| compound | space group | case | theory | volume [Å³ per atom] |
|---|---|---|---|---|
| Be2HgZn2Se5 (beryllium mercury zinc selenide) | R3m, no. 160 | - | GGA-PBEsol | 21.4 |
| C14H20AuF12N2O2 | P2/c, no. 13 | - | SevenNet-l3i5+D3(BJ) (machine-learned potential) | 9.7 |
| Ba2UCoO6 (barium uranium cobalt oxide) | Fm-3m, no. 225 | - | r²SCAN | 14.5 |
| RhZn2Ga | P21/m | -1% biaxial strain in the (001) plane | r²SCAN | 13.9 |